First-principles data

## Co3Pt2Pd2Ni (space group P-4m2), Al-for-Co substitution (site 3 of 3), 1 in 12
DFT-r2SCAN results
DOS spin polarization near EF: -63.68 %
cell spin magnetic moment: 31.61 μ_B
maximum atom-resolved spin moment: 2.233 μ_B

## Ni6In2N (space group Fm-3m)
N12 results
mean density of states in a window of roughly ±0.2 eV centred on EF: 0.617 states/eV per atom

## Pt6Ge3Si (space group C2/m), neutral Pt-on-Ge antisite (8-fold site), 30-atom cell, from the pure elements
DFT (LDA) results
remark: doubtful: it includes the strain energy of another functional's geometry
ΔEf: 0.6 eV

## ilmenite-type MgSnO3 (space group R-3)
rigid-ion Morse (force field) results
volume: 11 Å³ per atom

## Ba2AgO3 (space group Immm)
mBEEF results
mean density of states in a window of roughly ±0.4 eV centred on EF: 0.114 states/eV per atom

## SbSeO (space group C2), freestanding sheet, 4 layers
HSE06+D3(BJ) results
VBM depth below vacuum: 5.4 eV

## Sb2Te5, neutral vacant Te site (3-fold site) in a sheet, 35-atom cell
DFT (LDA) results
electron affinity: 4.3 eV

## Sc2NbZn (space group P4/mmm), (110) surface, 4.3 Å film
DFT-HSE06 results
mean density of states in a window of roughly ±0.2 eV centred on EF: 0.640 states/eV per atom

## Ba8Pd3P (space group R-3m), As-for-P substitution, 1 in 4
DFT-HSE06 results
mean density of states in a window of roughly ±0.4 eV centred on EF: 0.648 states/eV per atom

## Al3BNP3 (space group Cm)
DFT-PBEsol results
heat of formation: -0.4 eV/atom

## Ta3Nb4N7 (space group P3m1), Bi-for-Ta substitution (site 3 of 3), 16.7% Bi
DFT-r2SCAN results
lattice parameter a: 2.971 Å
c-axis lattice parameter: 20.52 Å
average distance from the dopant site to its 6 nearest neighbors: 2.678 Å
change in average atomic volume: 3.518 %

## 1T-vanadium disulfide, Sb-for-vanadium substitution, 1 in 9
rVV10 results
substitutional energy: 2.6 eV

## HfCr3 (space group C2/m), Ti-for-Hf substitution (16-fold site), 1 in 9
PET-OMat-S (machine-learned potential) results
substitutional energy: 0.1 eV

## (001)-oriented Pd2Al surface (space group Pnma), 7.8 Å film
DFT-HSE06 results
mean density of states in a window of roughly ±0.2 eV centred on EF: 0.261 states/eV per atom

## KMgSbCl6 (space group P312)
PET-OMAD-S+D3(BJ) (machine-learned potential) results
isotropic shear modulus μ (Hill approximation): 7.06 GPa
E_Hill: 19.01 GPa
C11: 40.18 GPa
C12: 25.91 GPa
C13: 14.83 GPa
C33: 18.64 GPa

## (001)-oriented Mg2YNi surface (space group Cmcm), 12.3 Å film
DFT-PBEsol results
mean density of states in a window of roughly ±0.2 eV centred on EF: 0.577 states/eV per atom

## Sc4Zr3TiCo8 (space group Pm-3m)
SevenNet-0 (machine-learned potential) results
heat of formation: -0.4 eV/atom

## (110)-oriented Hf4MoPd surface (space group P4/mmm), 9.4 Å film
PBEsol+DMFT results
long-time d-shell moment in the paramagnet (maximum over sites): 0.277 μ_B
max. d-shell μ_inst: 1.800 μ_B
quasiparticle mass enhancement factor m*/mb: 1.060

## Ca2Pb4TeSe3S2 (space group Pmm2)
DFT (LDA) results
remark: doubtful: it includes the strain energy of another functional's geometry
heat of formation: -1.0 eV/atom

## (010)-oriented MgCd2O3 surface (space group Cc), 15.6 Å film
HISS results
calculated lowest direct bandgap: 3.013 eV

## molybdenum mononitride (MoN) (space group P6_3/mmc), Pb-for-Mo substitution (site 2 of 2), 1 in 16
DFT (LDA) results
mean density of states in a window of roughly ±0.4 eV centred on EF: 0.460 states/eV per atom

## (10-10)-oriented Ta2CoAl3 surface (space group P6_3/mmc), 13.2 Å film
EAM (force field) results
E_surf: 1.4 J m⁻²

## magnesium acetylide (MgC2) (space group P4_2/mnm), Ag-for-Mg substitution, 1 in 16
DFT-PBEsol results
cell spin magnetic moment: 1 μ_B
maximum atom-resolved spin moment: 0.342 μ_B

## Co3Si (space group Cmcm)
N12 results
mean density of states in a window of roughly ±0.2 eV centred on EF: 0.839 states/eV per atom
DOS spin polarization near EF: -46.83 %
maximum atom-resolved spin moment: 1.488 μ_B